Within r²SCAN on HSE06 geometries, Si on C's site next to Ti on Si's site in 4H-SiC (P63mc) (4H polytype, charge +3, spin 1/2, on the quasi-cubic site of C and the quasi-cubic site of Si, about Cs symmetry, nucleus: Si with 4 C at 1.85 to 1.92 Å, 2.81 Å from the atom with the most spin, mean of 2 alike) (remark: the ground state is unsure; the isotropic part lacks core polarization) is found to have a Fermi-contact hyperfine coupling a for silicon-29 of -10.6 MHz and an anisotropic ²⁹Si hyperfine constant b (A∥ = a + 2b) of -0.35 MHz.
Within HSE06, Pt on Si's site next to Sn on Si's site in diamond cubic Si (Fd-3m) (charge -1, spin 1/2, about C1 symmetry, nucleus: Si with 4 Si at 2.35 to 2.37 Å, 3.86 Å from the atom with the most spin) (remark: sensitive to the k-mesh; rough, as it's sensitive to the k-mesh; the isotropic part lacks core polarization) is found to have a Fermi-contact hyperfine coupling a for silicon-29 of -26.4 MHz and an anisotropic ²⁹Si hyperfine constant b (A∥ = a + 2b) of -3.20 MHz.